| crystal | symmetry | system | theory | density of states within about 0.4 eV of the Fermi energy [states/eV per atom] |
|---|---|---|---|---|
| AsNb4Ni | #124 | Zr(Nb), 1 of 16 replaced | DFT-PBEsol | 0.883 |
| Al2Ca2Ga | #12 | Sn(Ga), 1 of 6 replaced | r²SCAN+rVV10 | 0.390 |
| Mg2ScSn | P4/mmm | neutral Sc-on-Sn antisite, 32-atom cell | DFT-PBEsol | 0.572 |
| 1T-TiSe2 | P-3m1 | Sn substituting for Se, 1 in 18 | DFT (LDA) | 0.556 |